According to r²SCAN, a (11-20) slab of rhombohedral Ba2PdGe (barium palladium germanide) (R3m, no. 160) (4.5 Å thick film) has an E_surf of 0.6 J m-2.
At the r²SCAN level, neutral Au_Sc (next to 4 Au, 4 Pt and 6 Sc) in orthorhombic Sc-Pt-Au compound Sc4PtAu3 (Pmmm, no. 47) (32-atom cell, chemical potentials of the pure elements) shows a defect formation enthalpy ΔHf of 0.1 eV.
At the r2SCAN+D3(BJ) level, monoclinic AgAs2AuO4 (Pm, no. 6) shows a mean interatomic distance between arsenic and its 3 nearest neighbouring atoms of 1.790 Å.
At the PBEsol+D3 level, a 2D form of trigonal GeI2La2 (P-3m1, no. 164) (2-layer) (remark: doubtful: the gap is so narrow that the bands may be inverted) shows an electron band mass of 0.20 m_e.